DFT results

formula & space group & system & theory & result & experiment \\
\hline
orthorhombic Zr$_{2}$NbC$_{3}$ & Pnma & - & DFT (r2SCAN) & crystal density 6.95 g/cm^3; formation energy with respect to competing phases 14 meV/atom; E$_{coh}$ per atom 7.65 eV atom⁻¹; density of states at the Fermi energy 0.25 per eV per atom & - \\
Mg3Hg12FeS16 & I-43m & - & r2SCAN+rVV10 & calculated energy band gap 0.00 eV & - \\
hexagonal boron nitride & P6$_{3}$/mmc & - & r2SCAN+rVV10, without spin-orbit coupling, over all directions & CBM effective mass 0.50 m0 & - \\
monoclinic TiV$_{4}$W & C2/m & - & DFT (r2SCAN) & volume 14.7 Å³/atom & - \\
tetragonal Ag$_{2}$BeSiTe$_{4}$(102) surface & I$\bar{4}$ & - & r2SCAN+rVV10 & specific surface energy 0.49 J/m^2 & - \\
Nb3As & P42/n & - & DFT (r2SCAN) & elongation of the crystal's equilibrium form 1.19; flatness of the equilibrium crystal shape 1; percentage of total facet area from the dominant form in the equilibrium morphology 44 %; area-weighted mean surface energy from the Wulff construction 1.94 J/m^2; energy of formation for a particle 5 nanometres in size -0.239 eV atom⁻¹; Wulff shape sphericity Ψ 0.94 & - \\
monoclinic As$_{4}$Te$_{3}$Se$_{3}$ & Cm & - & optB86b-vdW & exfoliation energy (E$_{exf}$) 24.0 meV Å⁻² & - \\
orthorhombic NaSn$_{3}$P$_{3}$ & Pmc2$_{1}$ & - & DFT (r2SCAN) & E$_{b}$ (hydrogenic donor) 36.6 meV; donor Bohr radius 15.8 Å; static dielectric constant for point-charge screening 12.4 & - \\
orthorhombic AgBi$_{3}$(010) surface & Imm2 & - & r2SCAN+rVV10 & specific surface energy 0.41 J/m^2 & - \\
tetragonal Ta$_{2}$Cu & I4/mmm & - & DFT (r2SCAN) & volume 16.0 Å³/atom & - \\
hexagonal GdNi$_{2}$Al$_{3}$ & P6/mmm & - & DFT (r2SCAN) & bulk elastic modulus 121 GPa & - \\
cubic Zn$_{4}$Te$_{3}$Se & P$\bar{4}$3m & Ge substitutional on Se ($\mathrm{Ge_{Se}}$) & r2SCAN+rVV10, against HSE06's band edges & position of the defect's donor level below E$_{CBM}$ 1.84 eV; acceptor level above the VBM 0.66 eV; deepest defect energy level (above the VBM or below the CBM, whichever is closer) 0.87 eV & - \\
monoclinic YAg$_{3}$Cl$_{6}$ & C2/m & - & hybrid DFT (HSE06) & calculated energy band gap 3.68 eV & - \\
MgZnTeSe & R3m & - & r2SCAN+rVV10 & flatness of the equilibrium crystal shape 1.04; Wulff shape sphericity Ψ 0.90 & - \\
Ag1 Be2 Ti2 & P4/mbm, No. 127 & without spin polarization & DFT (r2SCAN) & enthalpy of formation -0.09 eV atom⁻¹ & - \\
Li3LaPt2 & C2/m & - & DFT (r2SCAN) & enthalpy of formation -0.71 eV atom⁻¹ & - \\
rhombohedral PdGe$_{64}$ & R$\bar{3}$m & interstitial Na ($\mathrm{Na_{i}}$) & the study of a defect (r2SCAN, against HSE06's band edges) & E$_{form}$ (mid-gap Fermi level, growth conditions favoring the defect) 1.29 eV; energy to form the interstitial from its elemental reservoir at a mid-gap Fermi level 0.77 eV & - \\
cubic CoCu$_{3}$Al$_{4}$ & Im$\bar{3}$m & - & DFT (r2SCAN) & crystal density 6.00 g/cm^3; formation energy with respect to competing phases 37 meV/atom; E$_{coh}$ per atom 4.13 eV atom⁻¹; density of states at the Fermi energy 0.27 per eV per atom & - \\
cubic perovskite caesium cadmium bromide(310) surface & - & - & r2SCAN+rVV10 & specific surface energy 0.30 J/m^2 & - \\
rhombohedral CdIn$_{4}$Sb$_{4}$S & R3m & - & r2SCAN with spin-orbit coupling & signed inversion gap at the r2SCAN level (positive if normal, negative if inverted) -0.18 eV & - \\
rhombohedral LiDySe$_{2}$ & R$\bar{3}$m & - & r2SCAN+rVV10 & volume 22.8 Å³/atom & - \\
thortveitite-type indium germanate(110) surface & - & - & DFT (r2SCAN) & ionization potential 7.73 eV & - \\
monoclinic Zr$_{9}$O$_{2}$N$_{4}$ & C2/m & - & DFT (r2SCAN) & enthalpy of formation -1.80 eV atom⁻¹ & - \\
rocksalt strontium telluride & - & - & r2SCAN+rVV10 & bulk elastic modulus 37 GPa & bulk modulus = 40 GPa \\